formula  system  method  remark  E_vac − E_CBM [eV]
GaS  sheet  PBE  -  3.97
ordered W0.5Mo0.5S2  two-dimensional structure, strained +4% along both in-plane axes  LDA  -  4.80
CrPS4  two-dimensional structure, strained +0.5% along both in-plane axes  PBEsol  -  5.05
SnGeSeTe  two-dimensional structure, uniaxial Δa/a0 = +0.8%, with a the shortest lattice vector  rSCAN  doubtful  3.30